DFT results

Q: What does r2SCAN give for the (0001) surface of In2Ti5N3 (R-3m) (ending in Ti over N)?
A: The work function Φ is 4.81 eV.